Calculated properties

With r2SCAN on HSE06 geometries, we obtain for an O monovacancy in zincite (zinc monoxide) (charge +1, spin 1/2, about C3v symmetry, nucleus: Zn with 4 O at 1.96 to 2.01 Å, 5.26 Å from the atom with the most spin, mean of 3 alike) (remark: this charge is never the stable one) a CQ(⁶⁷Zn) of 7.90 MHz and an integrated spin magnetization in the atom's Voronoi volume of 0.003 electrons.
With PBEsol on HSE06 geometries, we obtain for Mn on the Ga site in indium gallium zinc oxide (P2/m, No. 10) (Ga and Zn ordered in rows, charge +2, spin 1, about Cs symmetry, nucleus: Zn with 4 O at 1.95 to 2.12 Å, 3.38 Å from the atom with the most spin, mean of 2 alike) a CQ(⁶⁷Zn) of 27.7 MHz and an integrated spin magnetization in the atom's Voronoi volume of -0.003 electrons.